DD-PBE0 on HSE06 geometries gives the La(Zr)–F(O) complex in HfZrO₄ (space group Pc) (polar orthorhombic phase, Hf and Zr in alternate (001) planes, charge -1, spin 1/2, on the O site with 1 Hf and 2 Zr at a mean 2.11 Å, about C1 symmetry, nucleus: Hf with 7 O at 2.04 to 2.25 Å, 3.48 Å from the atom with the most spin) (remark: this charge is never the stable one) a spin density integrated over the atom's Voronoi cell of 0.008 electrons.
r2SCAN on HSE06 geometries gives the Sn(Hf)–N(O) complex in monoclinic HfO₂ (charge +2, spin 1/2, on the O site with 3 Hf at a mean 2.08 Å, about C1 symmetry, nucleus: Sn with 6 O at 2.01 to 2.21 Å, part of the defect, 3.15 Å from the atom with the most spin) a spin density integrated over the atom's Voronoi cell of 0.000 electrons.
r2SCAN on HSE06 geometries gives In on Si's site next to interstitial Ni in diamond cubic Si (space group Fd-3m) (charge 0, spin 1/2, about Cs symmetry, nucleus: Si with 4 Si at 2.34 to 2.36 Å, 4.51 Å from the atom with the most spin, mean of 2 alike) a spin density integrated over the atom's Voronoi cell of 0.020 electrons.
r2SCAN on HSE06 geometries predicts that the Ta(Zr)–C(O) complex in monoclinic ZrO₂ (space group P2₁/c) (charge 0, spin 1/2, on the O site with 4 Zr at a mean 2.21 Å, about C1 symmetry, nucleus: Zr with 6 O at 2.04 to 2.29 Å and 1 C at 2.35 Å, 2.35 Å from the atom with the most spin) (remark: this charge is never the stable one) has a spin density integrated over the atom's Voronoi cell of 0.077 electrons.
r2SCAN on HSE06 geometries predicts that the P(Ge)–Hf(Ge) complex in quartz-type GeO₂ (charge 0, spin 1/2, about C1 symmetry, nucleus: Hf with 5 O at 1.92 to 2.23 Å, part of the defect, 4.63 Å from the atom with the most spin) (remark: this charge is never the stable one) has a spin density integrated over the atom's Voronoi cell of 0.005 electrons.
r2SCAN on HSE06 geometries gives the Cl(O)–Ca(Al) complex in corundum (Al₂O₃) (charge +1, spin 1/2, about C1 symmetry, nucleus: Al with 6 O at 1.85 to 1.97 Å, 1.87 Å from the atom with the most spin) a spin density integrated over the atom's Voronoi cell of -0.005 electrons.
DD-PBE0 on HSE06 geometries predicts that N on O's site next to N on O's site in hexagonal La2O3 (space group P-3m1) (charge -1, spin 1/2, on the O site with 6 La at a mean 2.73 Å and the O site with 4 La at a mean 2.39 Å, about Cs symmetry, nucleus: La with 6 O at 2.37 to 2.76 Å and 1 N at 2.75 Å, 2.75 Å from the atom with the most spin) (remark: this charge is never the stable one) has a spin density integrated over the atom's Voronoi cell of -0.002 electrons.
DD-PBE0 on HSE06 geometries gives the Si(Ga)–Si(Ga) complex in 3C-GaP (charge +1, spin 1/2, about C2v symmetry, nucleus: P with 2 Si at 2.30 to 2.31 Å and 2 Ga at 2.42 Å, 2.3 Å from the atom with the most spin) a spin density integrated over the atom's Voronoi cell of 0.124 electrons.
PBEsol on HSE06 geometries gives Si on Ga's site next to a vacancy of Ga in zinc-blende GaAs (space group F-43m) (charge -1, spin 1/2, about C1 symmetry, nucleus: Si with 4 As at 2.35 to 2.41 Å, part of the defect, 4.67 Å from the atom with the most spin) a spin density integrated over the atom's Voronoi cell of 0.001 electrons.
r2SCAN on HSE06 geometries gives the F(O)–F(O) complex in sinoite (Si₂N₂O) (charge -1, spin 1/2, about Cs symmetry, nucleus: Si with 1 O at 1.64 Å and 3 N at 1.72 to 1.73 Å, 3.03 Å from the atom with the most spin, mean of 2 alike) (remark: this charge is never the stable one) a spin density integrated over the atom's Voronoi cell of 0.010 electrons.
PBEsol on HSE06 geometries gives Si on Y's site next to a vacancy of O in cubic Y2O3 (space group Ia-3) (charge 0, spin 1/2, on the Y site with 6 O at a mean 2.28 Å, about C1 symmetry, nucleus: Y with 5 O at 2.21 to 2.32 Å, 3.22 Å from the atom with the most spin) (remark: this charge is never the stable one) a spin density integrated over the atom's Voronoi cell of 0.085 electrons.
hybrid DFT (HSE06) gives Tc(Si) in alpha-quartz SiO₂ (space group P3₂21) (charge +1, spin 1, about C2 symmetry, nucleus: Si with 4 O at 1.59 to 1.67 Å, 3.21 Å from the atom with the most spin, mean of 2 alike) a spin density integrated over the atom's Voronoi cell of 0.007 electrons, a s contribution to the site's PAW-sphere spin magnetisation of 0.002 electrons, a spin-up minus spin-down p occupation in the atom's PAW sphere of 0.003 electrons and a d-orbital spin population in the atom's PAW sphere of 0.003 electrons.
DD-PBE0 on HSE06 geometries gives Sc(Si) in 4H-SiC (space group P6₃mc) (4H polytype, charge 0, spin 1/2, on the quasi-cubic site of Si, about Cs symmetry, nucleus: Si with 4 C at 1.87 to 1.88 Å, 1.87 Å from the atom with the most spin, mean of 3 alike) a spin density integrated over the atom's Voronoi cell of 0.003 electrons.
hybrid DFT (HSE06) predicts that Y(Ge) in diamond-cubic Ge (space group Fd3̄m) (at the measured lattice, charge 0, spin 1/2, about C3v symmetry, nucleus: Ge with 4 Ge at 2.45 to 2.48 Å, 4.35 Å from the atom with the most spin, mean of 3 alike) (remark: this charge is never the stable one; probably depends on the cell's size; sensitive to the k-mesh) has a spin density integrated over the atom's Voronoi cell of 0.027 electrons, a s contribution to the site's PAW-sphere spin magnetisation of 0.002 electrons and a spin-up minus spin-down p occupation in the atom's PAW sphere of 0.015 electrons.
hybrid DFT (HSE06) predicts that the Zn(Sn)–Sb(Sn) complex in rutile SnO₂ (space group P4₂/mnm) (charge +1, spin 1, about C1 symmetry, nucleus: Sn with 6 O at 2.00 to 2.16 Å, 2.16 Å from the atom with the most spin, mean of 2 alike) has a spin density integrated over the atom's Voronoi cell of -0.007 electrons, a s contribution to the site's PAW-sphere spin magnetisation of -0.003 electrons, a spin-up minus spin-down p occupation in the atom's PAW sphere of -0.007 electrons, a d-orbital spin population in the atom's PAW sphere of -0.003 electrons and an atomic f spin population ρ_f (PAW sphere) of 0.001 electrons.
r2SCAN on HSE06 geometries gives P(Si) in zircon-type ZrSiO₄ (charge 0, spin 1/2, about Cs symmetry, nucleus: P with 4 O at 1.52 to 1.55 Å, part of the defect, 3.69 Å from the atom with the most spin) (remark: this charge is never the stable one) a spin density integrated over the atom's Voronoi cell of 0.012 electrons.